First-principles data

Within PBE, TiZr₂N₃(10-10) in P-3m1 (11.0 Å film) is found to have an electronic density of states near the Fermi level (within about 0.2 eV) of 0.388 states/eV per atom.

An isolated sheet of B₂CTe in P3m1 (3 layers) was studied in r2SCAN (remark: doubtful: differences from other cells or methods may come from unequal k-meshes, smearings or other settings), where its electronic density of states near the Fermi level (within about 0.2 eV) equals 0.234 states/eV per atom.

GeScSbSe₄ in R3m was studied in vdW-DF-cx, where its electronic density of states near the Fermi level (within about 0.2 eV) equals 0.317 states/eV per atom.

Within PBEsol, B2 cobalt monoaluminide in Pm-3m is found to have an electronic density of states near the Fermi level (within about 0.2 eV) of 0.440 states/eV per atom.

rock salt lanthanum monophosphide was studied in WC (remark: doubtful), where its electronic density of states near the Fermi level (within about 0.2 eV) equals 0.105 states/eV per atom.

The (10-10) face of TaN (tantalum mononitride) in P6₃/mmc (5.1 Å film) was studied in LDA, where its electronic density of states near the Fermi level (within about 0.2 eV) equals 0.560 states/eV per atom.

An isolated sheet of HfTe₂ (hafnium(IV) telluride) in P-3m1 (5 layers) was studied in PBE+D3(BJ), where its electronic density of states near the Fermi level (within about 0.2 eV) equals 0.287 states/eV per atom.

Within PBE, MnP-type nickel monosilicide(100) in Pnma (5.1 Å film) is found to have an electronic density of states near the Fermi level (within about 0.2 eV) of 0.751 states/eV per atom.

θ-Al2Cu in I4/mcm was studied in PBEsol, where its electronic density of states near the Fermi level (within about 0.2 eV) equals 0.340 states/eV per atom.

Within PBE, the (100) surface of TiMoSi2 in Pmn21 (3.9 Å film) is found to have an electronic density of states near the Fermi level (within about 0.2 eV) of 0.877 states/eV per atom.

Within PBE+D3(BJ), a sheet of VSSe in P3m1 (3 layers) is found to have an electronic density of states near the Fermi level (within about 0.2 eV) of 0.758 states/eV per atom.

The (100) surface of BaSi in Cmcm (5.0 Å film) was studied in optB88-vdW, where its electronic density of states near the Fermi level (within about 0.2 eV) equals 0.731 states/eV per atom.

Within r2SCAN, the (100) face of LuNi₂B₂C (lutetium nickel borocarbide) in I4/mmm (5.1 Å film) is found to have an electronic density of states near the Fermi level (within about 0.2 eV) of 0.514 states/eV per atom.

The (010) surface of Cu3Al in P21/m (4.0 Å film) was studied in PBE+D3 (remark: doubtful), where its electronic density of states near the Fermi level (within about 0.2 eV) equals 0.379 states/eV per atom.

Within PBE+D3(BJ), Hf2TiSe6 in R-3 (remark: doubtful) is found to have an electronic density of states near the Fermi level (within about 0.2 eV) of 0.136 states/eV per atom.

The (11-20) surface of TiP-type HfP in P63/mmc (7.3 Å film) was studied in r2SCAN, where its electronic density of states near the Fermi level (within about 0.2 eV) equals 0.516 states/eV per atom.

Y₂In in P6₃/mmc was studied in PW91, where its electronic density of states near the Fermi level (within about 0.2 eV) equals 1.349 states/eV per atom.

Within PBE, SmCd(110) in Pm-3m (5.5 Å film) is found to have an electronic density of states near the Fermi level (within about 0.2 eV) of 4.299 states/eV per atom, a spin polarization near the Fermi level of 80.40 % and a largest atomic spin magnetic moment of 5.627 Bohr magnetons.

Within PBEsol, NbPSe(100) in Immm (3.4 Å film) is found to have an electronic density of states near the Fermi level (within about 0.2 eV) of 0.839 states/eV per atom.

The (010) surface of CoAl6 in Immm (9.4 Å film) was studied in LDA, where its electronic density of states near the Fermi level (within about 0.2 eV) equals 0.513 states/eV per atom.

Within PBE+rVV10L, an isolated sheet of WReSe₄ in Cm (3 layers) is found to have an electronic density of states near the Fermi level (within about 0.2 eV) of 0.382 states/eV per atom.

Pd₂GeSi(100) in Pmn2₁ (3.4 Å film) was studied in PBE, where its electronic density of states near the Fermi level (within about 0.2 eV) equals 0.411 states/eV per atom.

Within PBEsol, Ti4CN in I-4m2 is found to have an electronic density of states near the Fermi level (within about 0.2 eV) of 0.525 states/eV per atom.

Within PBE, hcp elemental silver(0001) (9.6 Å film) is found to have an electronic density of states near the Fermi level (within about 0.2 eV) of 0.307 states/eV per atom.